Simulation summary

Formula & Space group & Method & Computed energy gap [eV] & experimental value \\
\hline
K₃SbO₄ & #13 & HSE06 hybrid DFT & 3.83 & - \\
Sr3H2(BH4)2F2 & C2/m & r2SCANh & 4.26 & - \\
GaRhCl6 & C2/c & HSE06 hybrid DFT & 3.49 & - \\
2H-CuGaO2 & P63/mmc & HSE06 hybrid DFT & 2.50 & CuGaO2 (phase not stated): optical gap 3.6 eV (direct absorption edge, at F and L points) \\